r2SCAN+rVV10 run on densified amorphous SiO2, one HCl molecule, at one cell's lowest site, centred 2.9 Å from the nearest atom of the undisturbed glass, closest contact H to O 2.03 Å, at rest (remark: the glass is a bond-switching model; for the intact gas, which may also react with the glass) finished: harmonic wavenumber ν̃ of the highest-frequency guest mode in a rigid glass matrix = 2800 cm-1, 2nd highest harmonic eigenfrequency of the guest with the glass immobilised = 390 cm-1, 3rd largest harmonic wavenumber of the guest species with the host immobilized = 340 cm-1, harmonic vibrational frequency of the guest's 4th highest mode with the glass atoms frozen = 130 cm-1, harmonic vibrational frequency of the guest's 5th highest mode with the glass atoms frozen = 90 cm-1, harmonic vibrational frequency of the guest's 6th highest mode with the glass atoms frozen = 70 cm-1
r2SCAN+rVV10 run on porous low-k organosilicate glass (SiCOH) with two methyl groups per three Si atoms (simulated as Si27C18O45H54), one H2 molecule, at rest in the lowest-energy site of one cell, centered 3.03 Å from the nearest atom of the pristine glass, shortest contact H–O 2.82 Å (remark: the glass is a bond-switching model) finished: harmonic wavenumber ν̃ of the highest-frequency guest mode in a rigid glass matrix = 4380 cm-1, 2nd highest harmonic eigenfrequency of the guest with the glass immobilised = 230 cm-1, 3rd largest harmonic wavenumber of the guest species with the host immobilized = 190 cm-1, harmonic vibrational frequency of the guest's 4th highest mode with the glass atoms frozen = 150 cm-1, harmonic vibrational frequency of the guest's 5th highest mode with the glass atoms frozen = 130 cm-1
r2SCAN+rVV10 run on Si30C10O55H30 model of organosilicate glass (SiCOH) with a methyl-to-silicon ratio of 1:3, one H2 molecule, at the transition state in the bottleneck of one cell, centered 2.01 Å from the nearest atom of the unperturbed glass, shortest contact H···H 2.19 Å (remark: the glass is a bond-switching model) finished: harmonic wavenumber ν̃ of the highest-frequency guest mode in a rigid glass matrix = 4410 cm-1, 2nd highest harmonic eigenfrequency of the guest with the glass immobilised = 360 cm-1, 3rd largest harmonic wavenumber of the guest species with the host immobilized = 220 cm-1, harmonic vibrational frequency of the guest's 4th highest mode with the glass atoms frozen = 190 cm-1
r2SCAN+rVV10 run on a-SiO2 with OH:Si = 1:6 (Si36O75H6 cell), one H2O molecule, at rest in the lowest-energy site of one cell, centered 1.99 Å from the nearest atom of the pristine glass, shortest contact O–H 1.74 Å (remark: the glass is a bond-switching model) finished: harmonic vibrational frequency of the guest's 7th highest mode with the glass atoms frozen = 260 cm-1, harmonic vibrational frequency of the guest's 8th highest mode with the glass atoms frozen = 210 cm-1, harmonic vibrational frequency of the guest's 9th highest mode with the glass atoms frozen = 180 cm-1
r2SCAN+rVV10 run on PSG with a cation fraction P/(P + Si) of 1/9 (model Si32P4O74), one CO2 molecule, at rest in the lowest-energy site of one cell, centered 2.98 Å from the nearest atom of the pristine glass, shortest contact C–O 2.97 Å (remark: the glass is a bond-switching model) finished: harmonic wavenumber ν̃ of the highest-frequency guest mode in a rigid glass matrix = 2400 cm-1, 2nd highest harmonic eigenfrequency of the guest with the glass immobilised = 1350 cm-1, 3rd largest harmonic wavenumber of the guest species with the host immobilized = 640 cm-1, harmonic vibrational frequency of the guest's 4th highest mode with the glass atoms frozen = 640 cm-1, harmonic vibrational frequency of the guest's 5th highest mode with the glass atoms frozen = 100 cm-1, harmonic vibrational frequency of the guest's 6th highest mode with the glass atoms frozen = 90 cm-1
r2SCAN+rVV10 run on non-crystalline Si4O5N2, one NH3 molecule, at the TS, bottleneck of one cell, d(center–nearest atom) = 2.31 Å in the unperturbed host, guest–host d_min = 1.96 Å for H···O (remark: a learned potential made the glass; one of the path's saddles is unconfirmed, so the barrier may be too low) finished: harmonic vibrational frequency of the guest's 7th highest mode with the glass atoms frozen = 480 cm-1, harmonic vibrational frequency of the guest's 8th highest mode with the glass atoms frozen = 320 cm-1, harmonic vibrational frequency of the guest's 9th highest mode with the glass atoms frozen = 300 cm-1, harmonic vibrational frequency of the guest's 10th highest mode with the glass atoms frozen = 260 cm-1, harmonic vibrational frequency of the guest's 11th highest mode with the glass atoms frozen = 190 cm-1
r2SCAN+rVV10 run on borophosphosilicate glass with three B and two P to 14 Si (modelled as Si28B6P4O75), one NO molecule, at one cell's bottleneck, in a ring of 5 Si, 1 B, 1 P and 7 O atoms, centred 2.21 Å from the nearest atom of the undisturbed glass, closest contact N to B 2.52 Å, at the transition state (remark: the glass is a bond-switching model; the search can miss sites where the gas takes an electron or reacts) finished: harmonic wavenumber ν̃ of the highest-frequency guest mode in a rigid glass matrix = 1980 cm-1, 2nd highest harmonic eigenfrequency of the guest with the glass immobilised = 260 cm-1, 3rd largest harmonic wavenumber of the guest species with the host immobilized = 230 cm-1, harmonic vibrational frequency of the guest's 4th highest mode with the glass atoms frozen = 170 cm-1, harmonic vibrational frequency of the guest's 5th highest mode with the glass atoms frozen = 100 cm-1
r2SCAN+rVV10 run on SiCO glass without hydrogen (carbon content 9 at.%, represented by Si42C10O64), one CO2 molecule, at one cell's bottleneck, in a ring of 10 Si, 1 C and 9 O atoms, centred 2.43 Å from the nearest atom of the undisturbed glass, closest contact C to O 2.52 Å, at the transition state (remark: the glass is a bond-switching model; for the intact gas, which may also react with the glass) finished: harmonic vibrational frequency of the guest's 7th highest mode with the glass atoms frozen = 140 cm-1, harmonic vibrational frequency of the guest's 8th highest mode with the glass atoms frozen = 60 cm-1